Simulation summary

At the PBEsol level, WRu2Al8 (C2/m) shows a cell volume per atom of 14.3 Å3/atom. At the WC level, ScInS2 (P6_3/mmc) shows a hole effective mass (harmonic mean over directions) of 0.287 mₑ. At the SCAN level, Ni2CuAl4 (R-3m) shows an electronic DOS in a window of about ±0.2 eV centered on the Fermi energy of 0.331 states/eV per atom. According to vdW-DF2, PdSn3P4 (Pmm2) (remark: doubtful: it includes the strain energy of another functional's geometry) has a relative energy E_rel (reference: I-42m ordering) of 23.02 meV/atom. At the r2SCAN level, Au3GaSbBi (P21/m) (remark: doubtful: it includes the strain energy of another functional's geometry) shows an E_f of -0.03 eV per atom. According to r2SCAN, In5AlN4Sb2 (P3m1) has a cell volume per atom of 19.2 Å3/atom. At the PBEsol level, ordered Zr3Mo0.5W0.5N6 (Cm) (uniaxial [010] strain of +1.5%) shows a cell volume per atom of 12.3 Å3/atom. According to PET-MAD-S 1.6 (machine-learned potential), CsTcI6 (R-3m) has a cell volume per atom of 43.0 Å3/atom. At the HSE06 level, BaSrMnO4 (I4mm) shows a net magnetization of 0.00 μB/atom. According to PBEsol, Hf3Au5 (P4/mmm) (at the lattice parameters of Ti3Au5) has an electronic DOS in a window of about ±0.2 eV centered on the Fermi energy of 0.504 states/eV per atom. According to HSE06, K2PbMnV2O8 (P-3m1) has a net magnetization of 0.36 μB/atom. At the r2SCAN+D3(BJ) level, MoH3F3 (R3m) (P = 8 GPa) shows a calculated bandgap energy of 3.07 eV.